DFT results

BiAlTeO₆ in P3̄1c; DFT-r2SCAN; average self-force constant of Bi: 145 N/m; average self-force constant of Al: 307 N/m; average self-force constant of Te: 766 N/m; average self-force constant of O: 235 N/m
BaFeF₄ in Cmc2₁; PBEsol+U (remark: signs depend on the cell's orientation); piezoelectric matrix element d15 (strain-charge form): -1.9 pC/N; piezoelectric matrix element d24 (strain-charge form): 25.8 pC/N; piezoelectric matrix element d31 (strain-charge form): 3.9 pC/N; piezoelectric matrix element d32 (strain-charge form): 0.7 pC/N; piezoelectric matrix element d33 (strain-charge form): -10.2 pC/N